Compound  Symmetry  System  Functional  Remark  Result
Cs2CuF4  Cmce  at 300 K  r2SCAN meta-GGA  -  median free path (heat carriers) 16 nm; median speed (heat carriers) 1.5 km/s; median lifetime (heat carriers) 10 ps
K3SbSe3  P213  -  r2SCAN+rVV10  -  mean phonon frequency (K) 110 cm-1; mean phonon frequency (Sb) 122 cm-1; mean phonon frequency (Se) 111 cm-1
tetragonal Rb2HgSnTe4  I-42m  -  r2SCAN+rVV10  -  isochoric specific heat at 298 K 0.196 J/(g K)
hexagonal CaNb4O11  P6322  -  r2SCAN meta-GGA  -  highest phonon frequency 889 cm-1; mean phonon frequency 367 cm-1; Debye temperature of the mean phonon frequency 704 K; widest phonon gap 60 cm-1; zero point energy 68.2 meV/atom; isochoric specific heat at 298 K 0.514 J/(g K)
orthorhombic FePS  Pmn21  600 K  r2SCAN meta-GGA  metallic, and in good metals electrons carry most of the heat; the lattice part leaves out scattering by electrons, so may be too high  lattice thermal conductivity 20 W/(m K); isotopically pure lattice thermal conductivity 20 W/(m K); lattice thermal conductivity in 100 nm grains 15 W/(m K); lattice thermal diffusivity 6.7 mm²/s; isochoric heat capacity 2.93 MJ/(m³ K); heat capacity weighted anharmonic linewidth percent of frequency 0.57
Ti3GaC2 MAX phase  -  -  r2SCAN meta-GGA  -  highest phonon frequency 706 cm-1; mean phonon frequency 371 cm-1; Debye temperature of the mean phonon frequency 712 K; widest phonon gap 143 cm-1; zero point energy 69.0 meV/atom; isochoric specific heat at 298 K 0.474 J/(g K)
CrRh2Te4  C2/m  -  r2SCAN meta-GGA  -  formation energy -0.43 eV/atom
Re3N  P-6m2  -  r2SCAN meta-GGA  -  formation energy -0.10 eV/atom
tetragonal Nb2Co2AlSb  I-42d  -  r2SCAN meta-GGA  signs depend on the cell's orientation  piezoelectric stress coefficient (e14) 0.97 C/m²; piezoelectric stress coefficient (e36) 0.94 C/m²
triclinic Ag9GaS6  P1  -  r2SCAN+SOC  The undoped crystal's own electrons and holes change the coefficient by 10 μV/K or more up to 10¹⁹ per cm³ at 600 K and up to 10²⁰ at 900 K, and the second set's often at heavier doping and lower temperature too. Those values, of which some even have their sign reversed, hang on the gap, and on giving electrons and holes the same relaxation time. r2SCAN usually makes a gap too narrow. HSE06 gives these bands a gap of 0.89 eV  undoped carriers of each sign (300 K) 7.6e+15 per cm³; undoped carriers of each sign (600 K) 8.7e+17 per cm³; undoped carriers of each sign (900 K) 5.8e+18 per cm³
orthorhombic YMgInS4  Imma  300 K  r2SCAN meta-GGA  -  median free path (heat carriers) 140 nm; median speed (heat carriers) 2.9 km/s; median lifetime (heat carriers) 41 ps
orthorhombic Ag3SeF8  C222  -  r2SCAN meta-GGA  has imaginary modes  most imaginary phonon frequency -166 cm-1